Calculated properties

* orthorhombic Cu2GeTe3(010) on top of rhombohedral MnTiO3(10-14): r2SCAN+rVV10 shortest distance across 1.99 Å, interface dipole 0.04 eV
* a-SiO2/mostly crystalline HfO2 interface with a 50/50 Gd/Sm mixed-oxide layer: DFT-r2SCAN (remark: a learned potential made the glass) threshold shift -0.564 V, added thickness 2.716 Å, energy per cation from its crystalline oxide -0.130 eV
* NiBi2 in contact with ZnO(0001): DFT-r2SCAN interface energy 1.15 J/m²
* orthorhombic PbO(100)/rhombohedral Al2O3(0001) heterojunction: r2SCAN+rVV10 with HSE06 band edges valence offset (film less substrate) 0.78 eV, conduction offset (film less substrate) -4.52 eV